Computed values

1. C6H6N4S2 (space group P2_1/c): r2SCAN+rVV10 G 9.0 GPa, E 23.4 GPa, Poisson's ratio 0.30, theoretical density 1.76 g cm⁻³, bulk modulus 18.7 GPa, universal anisotropy index A^U 4.3